DFT results

According to r2SCAN, CaYSeS (R3m) (strained +2.4% in shear between [0001] and [11̄00]) (remark: without LO-TO splitting) has a highest optical phonon frequency at Γ of 287 cm-1.
According to PBEsol, K₂PBr₅ (I4mm) (in the K₂PCl₅ lattice) (remark: without LO-TO splitting) has a highest optical phonon frequency at Γ of 405 cm-1.
According to HISS, YZrLi₂ (Fm3̄m) has a density of states within about 0.2 eV of the Fermi energy of 1.050 states/eV per atom and a ⟨vF⟩ of 2.966 10⁵ m/s.
According to PBEsol, GaAl₃N₂P₂ (Cmm2) (remark: without LO-TO splitting) has a highest optical phonon frequency at Γ of 554 cm-1.
According to optB88-vdW, La2Ga3C (Imm2) (remark: doubtful: it includes the strain energy of another functional's geometry) has a ΔEf of -0.28 eV/atom.
According to LAK, VIrGe (F4̄3m) has a cell volume per atom of 16.6 Å^3/atom.
According to PBEsol, A15 Ta₃Sn ([111] axis strained uniaxially by -1.5%) has a density of states within about 0.2 eV of the Fermi energy of 1.115 states/eV per atom.
According to HSE06, YSc₅WO₁₂ (P1) has a ΔEf of -3.43 eV/atom.